Formula & Case & Method & Calculated band gap [eV] \\
\hline
In4Ga2Se3S3 & two-dimensional crystal & PBE0@PBE & 2.9 \\